DFT results

Compound, Symmetry, Case, Method, Result, experiment
InCl, Cmcm, -, PBEsol, computed largest energy gap near the Fermi level 0.734 eV; computed energy gap between occupied and unoccupied states 0.734 eV, -
ordered Ga0.75Al0.25N, P-43m, "neutral Ga vacancy, periodic cell with 32 atoms", HSE06@PBE, computed largest energy gap near the Fermi level 1.379 eV; computed energy gap between occupied and unoccupied states 0.907 eV; total spin magnetic moment of the cell 3 μB; largest local spin magnetic moment μ_spin 0.226 μB, "Ga0.75Al0.25N (alloy, amorphous): optical gap = 4.1 eV (film, from transmission cutoff near 300 nm, UV-visible transmission)"
PtSnS, P213, -, HSE06@PBE, computed largest energy gap near the Fermi level 1.116 eV; computed energy gap between occupied and unoccupied states 1.116 eV, -
NaCl-type LiH, -, "substitutional Ni impurity at the Li site, 12.5% Ni doping", PBE0, computed largest energy gap near the Fermi level 0.843 eV; computed energy gap between occupied and unoccupied states 0.000 eV, -